Calculated properties

Calculations on a Zn atom (bonded to 4 O; 3.83 Å from the defect) at an O vacancy holding one H (charge -1; as H on metal; the missing O was bonded to 2 In and 2 Ga; nearest metals Ga at 1.8 Å, Ga at 2.3 Å, In at 2.5 Å, Zn at 3.4 Å and In at 3.5 Å) in amorphous phase of InGaZnO4 (270 K/ps quench) with r2SCAN (remark: not checked against measurements; a learned potential made the glass; the structure isn't a minimum in HSE06; it may ionize in a larger cell; metals trap two of the electrons, and in HSE06 such forms are almost never as stable as charge +1; includes a lasting rearrangement of the glass; without the cell's charged background, about 0.2 eV higher per unit of positive charge; with the core hole its sign may differ) yield a Zn 1s binding energy shift without final-state effects, relative to the Zn average in the defect-free film of 0.17 eV and a ΔE_B(Zn 1s, initial state) with respect to the same site in the defect-free cell of 0.02 eV.
With r2SCAN, we obtain for a Zn atom (bonded to 4 O; 3.76 Å from the defect) (the higher in shift of 2 such) at an O vacancy (charge 0; the missing O was bonded to 1 In, 1 Ga and 2 Zn; nearest metals Ga at 1.7 Å, Zn at 1.7 Å, Zn at 1.9 Å, In at 2.8 Å and Ga at 3.5 Å) in amorphous In-Ga-Zn oxide (In:Ga:Zn = 1:3:6) (remark: not checked against measurements; a learned potential made the glass; with the core hole its sign may differ) a Zn 1s binding energy shift without final-state effects, relative to the Zn average in the defect-free film of 0.18 eV and a ΔE_B(Zn 1s, initial state) with respect to the same site in the defect-free cell of 0.04 eV.
With r2SCAN, we obtain for a Zn atom (bonded to 5 O; to 4 O without the defect; 3.87 Å from the defect) at interstitial H (charge -1; as a hydroxyl; nearest metals Ga at 2.3 Å, Zn at 2.5 Å, Ga at 2.8 Å, Zn at 2.8 Å and Ga at 2.9 Å) in amorphous In-Ga-Zn oxide (In:Ga:Zn = 1:3:2) (remark: not checked against measurements; a learned potential made the glass; metals trap two of the electrons, and in HSE06 such forms are almost never as stable as charge +1; without the cell's charged background, about 0.2 eV higher per unit of positive charge; with the core hole its sign may differ) a Zn 1s binding energy shift without final-state effects, relative to the Zn average in the defect-free film of -0.29 eV and a ΔE_B(Zn 1s, initial state) with respect to the same site in the defect-free cell of 0.11 eV.
With r2SCAN, we obtain for a Zn atom (bonded to 4 O; 3.08 Å from the defect) at interstitial H (charge -1; as H on metal; nearest metals In at 1.7 Å, Ga at 2.6 Å, Zn at 2.7 Å, Ga at 2.8 Å and Zn at 3.1 Å) in amorphous InGaZnO_x (In/Ga/Zn molar ratio 2/1/3) (remark: not checked against measurements; a learned potential made the glass; usually not the lowest form at this charge; includes a lasting rearrangement of the glass; without the cell's charged background, about 0.2 eV higher per unit of positive charge; with the core hole its sign may differ) a Zn 1s binding energy shift without final-state effects, relative to the Zn average in the defect-free film of -0.11 eV and a ΔE_B(Zn 1s, initial state) with respect to the same site in the defect-free cell of 0.06 eV.
Calculations on a Zn atom (bonded to 4 O; 3.69 Å from the defect) at an O vacancy holding one H (charge -1; as H on metal; the missing O was bonded to 2 In and 2 Zn; nearest metals Zn at 1.6 Å, In at 1.9 Å, Zn at 2.3 Å, In at 2.8 Å and Zn at 3.5 Å) in amorphous InGaZnO_x (In/Ga/Zn molar ratio 1/1/2) with r2SCAN (remark: not checked against measurements; a learned potential made the glass; metals trap two of the electrons, and in HSE06 such forms are almost never as stable as charge +1; without the cell's charged background, about 0.2 eV higher per unit of positive charge; with the core hole its sign may differ) yield a Zn 1s binding energy shift without final-state effects, relative to the Zn average in the defect-free film of -0.20 eV and a ΔE_B(Zn 1s, initial state) with respect to the same site in the defect-free cell of -0.09 eV.
With r2SCAN, we obtain for a Zn atom (bonded to 5 O; 3.32 Å from the defect) at interstitial H (charge +1; as a hydroxyl; nearest metals Zn at 2.3 Å, Ga at 2.4 Å, Ga at 2.7 Å, Zn at 2.8 Å and Zn at 3.2 Å) in amorphous InGaZnO_x (In/Ga/Zn molar ratio 1/1/4) (remark: not checked against measurements; a learned potential made the glass; includes a lasting rearrangement of the glass; without the cell's charged background, about 0.2 eV higher per unit of positive charge; with the core hole its sign may differ) a Zn 1s binding energy shift without final-state effects, relative to the Zn average in the defect-free film of -0.18 eV and a ΔE_B(Zn 1s, initial state) with respect to the same site in the defect-free cell of -0.05 eV.
With r2SCAN, we obtain for a Zn atom (bonded to 4 O; to 5 O without the defect; 3.13 Å from the defect) at an O vacancy holding one H (charge -1; as H on metal; the missing O was bonded to 2 Ga and 2 Zn; nearest metals Ga at 1.1 Å, Ga at 1.7 Å, Zn at 2.5 Å, Ga at 3.2 Å and Zn at 3.4 Å) in amorphous Ga-Zn oxide (Ga:Zn = 2:1) (remark: not checked against measurements; a learned potential made the glass; metals trap two of the electrons, and in HSE06 such forms are almost never as stable as charge +1; includes a lasting rearrangement of the glass; without the cell's charged background, about 0.2 eV higher per unit of positive charge; with the core hole its sign may differ) a Zn 1s binding energy shift without final-state effects, relative to the Zn average in the defect-free film of -0.49 eV and a ΔE_B(Zn 1s, initial state) with respect to the same site in the defect-free cell of -0.07 eV.
Calculations on a Zn atom (bonded to 4 O; 1.98 Å from the defect) at an O vacancy (charge +2; the missing O was bonded to 1 Ga and 2 Zn; nearest metals Zn at 2.0 Å, Ga at 2.0 Å, Zn at 2.5 Å, Zn at 3.2 Å and Ga at 3.2 Å) in amorphous Ga-Zn oxide (Ga:Zn = 1:5) with r2SCAN (remark: not checked against measurements; a learned potential made the glass; without the cell's charged background, about 0.2 eV higher per unit of positive charge; with the core hole its sign may differ) yield a Zn 1s binding energy shift without final-state effects, relative to the Zn average in the defect-free film of 0.03 eV and a ΔE_B(Zn 1s, initial state) with respect to the same site in the defect-free cell of 0.45 eV.
Calculations on a Zn atom (bonded to 4 O; 3.36 Å from the defect) at interstitial H (charge -1; as H on metal; nearest metals In at 1.9 Å, In at 2.1 Å, In at 2.9 Å, In at 3.0 Å and Zn at 3.4 Å) in amorphous InGaZnO_x (In/Ga/Zn molar ratio 4/1/1) with r2SCAN (remark: not checked against measurements; a learned potential made the glass; usually not the lowest form at this charge; without the cell's charged background, about 0.2 eV higher per unit of positive charge; with the core hole its sign may differ) yield a Zn 1s binding energy shift without final-state effects, relative to the Zn average in the defect-free film of 0.27 eV and a ΔE_B(Zn 1s, initial state) with respect to the same site in the defect-free cell of 0.01 eV.
Calculations on a Zn atom (bonded to 5 O; 3.56 Å from the defect) at an O vacancy (charge 0; the missing O was bonded to 1 In, 2 Ga and 1 Zn; nearest metals Ga at 1.6 Å, In at 1.7 Å, Ga at 2.1 Å, Zn at 2.5 Å and Zn at 3.6 Å) in amorphous InGaZnO_x (In/Ga/Zn molar ratio 1/2/1) with r2SCAN (remark: not checked against measurements; a learned potential made the glass; with the core hole its sign may differ) yield a Zn 1s binding energy shift without final-state effects, relative to the Zn average in the defect-free film of -0.15 eV and a ΔE_B(Zn 1s, initial state) with respect to the same site in the defect-free cell of -0.02 eV.
With r2SCAN, we obtain for a Zn atom (bonded to 4 O; 3.19 Å from the defect) at interstitial H (charge +1; as a hydroxyl; nearest metals Zn at 2.4 Å, Zn at 2.4 Å, Zn at 2.5 Å, Ga at 2.6 Å and Ga at 2.7 Å) in amorphous Ga-Zn oxide (Ga:Zn = 1:1) (remark: not checked against measurements; a learned potential made the glass; includes a lasting rearrangement of the glass; without the cell's charged background, about 0.2 eV higher per unit of positive charge; with the core hole its sign may differ) a Zn 1s binding energy shift without final-state effects, relative to the Zn average in the defect-free film of -0.11 eV and a ΔE_B(Zn 1s, initial state) with respect to the same site in the defect-free cell of 0.04 eV.
With r2SCAN, we obtain for a Zn atom (bonded to 4 O; 3.05 Å from the defect) (the higher in shift of 2 such) at an O vacancy holding two H (charge 0; as two H on metals; the missing O was bonded to 2 Ga and 1 Zn; nearest metals Ga at 1.9 Å, Zn at 1.9 Å, Ga at 2.2 Å, Ga at 2.8 Å and In at 3.6 Å) in amorphous InGaZnO_x (In/Ga/Zn molar ratio 2/1/1) (remark: not checked against measurements; a learned potential made the glass; includes a lasting rearrangement of the glass; with the core hole its sign may differ) a Zn 1s binding energy shift without final-state effects, relative to the Zn average in the defect-free film of 0.21 eV and a ΔE_B(Zn 1s, initial state) with respect to the same site in the defect-free cell of 0.13 eV.
With r2SCAN, we obtain for a Zn atom (bonded to 3 O; to 4 O without the defect; 1.85 Å from the defect) at an O vacancy (charge 0; the missing O was bonded to 4 Zn; nearest metals Zn at 1.5 Å, Zn at 1.8 Å, Zn at 2.0 Å, Zn at 2.4 Å and Zn at 3.2 Å) in a-InZnO (In:Zn = 1:5) (remark: not checked against measurements; a learned potential made the glass; with the core hole its sign may differ) a Zn 1s binding energy shift without final-state effects, relative to the Zn average in the defect-free film of 0.54 eV and a ΔE_B(Zn 1s, initial state) with respect to the same site in the defect-free cell of 0.79 eV.
With r2SCAN, we obtain for a Zn atom (bonded to 4 O; 3.26 Å from the defect) at interstitial H (charge -1; as H on metal; nearest metals Zn at 1.6 Å, In at 1.9 Å, In at 3.0 Å, Zn at 3.3 Å and Zn at 3.3 Å) in amorphous InGaZnO_x (In/Ga/Zn molar ratio 2/2/1) (remark: not checked against measurements; a learned potential made the glass; usually not the lowest form at this charge; includes a lasting rearrangement of the glass; without the cell's charged background, about 0.2 eV higher per unit of positive charge; with the core hole its sign may differ) a Zn 1s binding energy shift without final-state effects, relative to the Zn average in the defect-free film of -0.15 eV and a ΔE_B(Zn 1s, initial state) with respect to the same site in the defect-free cell of -0.70 eV.
With r2SCAN, we obtain for a Zn atom (neighbours O at 1.94, 2.04, 2.07, 2.11 and 2.24 Å; nearest metal Zn at 2.78 Å) in amorphous InGaZnO_x (In/Ga/Zn molar ratio 2/1/2) (quenched sample no. 3, free of defects) (remark: not checked against measurements; a learned potential made the glass) a Zn 1s binding energy shift without final-state effects, relative to the Zn average in the defect-free film of -0.14 eV.
With r2SCAN, we obtain for a Zn atom (bonded to 4 O; 2.27 Å from the defect) at an O vacancy holding two H (charge +2; as one H on metal and a hydroxyl; the missing O was bonded to 1 In and 3 Zn; nearest metals Zn at 1.8 Å, In at 2.0 Å, Zn at 2.4 Å, Zn at 2.4 Å and In at 3.6 Å) in amorphous InGaZnO_x (In/Ga/Zn molar ratio 5/1/6) (remark: not checked against measurements; a learned potential made the glass; includes a lasting rearrangement of the glass; without the cell's charged background, about 0.2 eV higher per unit of positive charge; with the core hole its sign may differ) a Zn 1s binding energy shift without final-state effects, relative to the Zn average in the defect-free film of 0.16 eV and a ΔE_B(Zn 1s, initial state) with respect to the same site in the defect-free cell of 0.15 eV.
With r2SCAN, we obtain for a Zn atom (bonded to 5 O; to 4 O without the defect; 3.66 Å from the defect) at an O vacancy (charge 0; the missing O was bonded to 2 In and 2 Zn; nearest metals Zn at 1.5 Å, In at 1.9 Å, In at 2.4 Å, Zn at 2.6 Å and Zn at 3.0 Å) in a-InZnO (In:Zn = 1:3) (remark: not checked against measurements; a learned potential made the glass; it may ionize in a larger cell; includes a lasting rearrangement of the glass; with the core hole its sign may differ) a Zn 1s binding energy shift without final-state effects, relative to the Zn average in the defect-free film of -0.12 eV and a ΔE_B(Zn 1s, initial state) with respect to the same site in the defect-free cell of -0.14 eV.
With r2SCAN, we obtain for a Zn atom (bonded to 4 O; 3.24 Å from the defect) at interstitial H (charge +1; as a hydroxyl; nearest metals In at 2.6 Å, Ga at 2.6 Å, In at 2.8 Å, In at 3.1 Å and In at 3.1 Å) in amorphous In-Ga-Zn oxide (In:Ga:Zn = 3:2:1) (remark: not checked against measurements; a learned potential made the glass; includes a lasting rearrangement of the glass; without the cell's charged background, about 0.2 eV higher per unit of positive charge; with the core hole its sign may differ) a Zn 1s binding energy shift without final-state effects, relative to the Zn average in the defect-free film of -0.27 eV and a ΔE_B(Zn 1s, initial state) with respect to the same site in the defect-free cell of 0.03 eV.
With r2SCAN, we obtain for a Zn atom (neighbours O at 1.92, 1.95 and 1.99 Å; H at 1.71 Å; nearest metal In at 3.21 Å; 1.71 Å from the defect) at interstitial H (charge -1; as H on metal; nearest metals Zn at 1.7 Å, In at 1.9 Å, In at 2.9 Å, Zn at 3.1 Å and In at 3.5 Å) in amorphous InGaZnO_x (In/Ga/Zn molar ratio 5/1/3) (remark: not checked against measurements; a learned potential made the glass; usually not the lowest form at this charge; includes a lasting rearrangement of the glass; without the cell's charged background, about 0.2 eV higher per unit of positive charge; with the core hole its sign may differ) a Zn 1s binding energy shift without final-state effects, relative to the Zn average in the defect-free film of 0.32 eV and a ΔE_B(Zn 1s, initial state) with respect to the same site in the defect-free cell of 0.50 eV.
Calculations on a Zn atom (bonded to 3 O; to 4 O without the defect; 1.49 Å from the defect) at an O vacancy (charge 0; the missing O was bonded to 4 Zn; nearest metals Zn at 1.5 Å, Zn at 1.5 Å, Zn at 1.8 Å, Ga at 2.9 Å and Zn at 3.0 Å) in a-GaZnO (Ga:Zn = 1:2) with r2SCAN (remark: not checked against measurements; a learned potential made the glass; with the core hole its sign may differ) yield a Zn 1s binding energy shift without final-state effects, relative to the Zn average in the defect-free film of 0.40 eV and a ΔE_B(Zn 1s, initial state) with respect to the same site in the defect-free cell of 0.45 eV.